Computed values

ordered PbSe1.5S0.5 (Fmm2); PET-MAD-S 1.6 (machine-learned potential); average volume per atom: 26.6 Å3/atom
TlMgBiBr6 (P312); PET-OMat-S (machine-learned potential); formation energy: -1.18 eV atom⁻¹
WTe3Se8 (R-3m), at 3 GPa; r²SCAN+rVV10 (remark: without LO-TO splitting); ω_max(Γ): 224 cm-1
YCuTe2 (P3m1); PET-OMAD-S (machine-learned potential) (remark: without LO-TO splitting); ω_max(Γ): 184 cm-1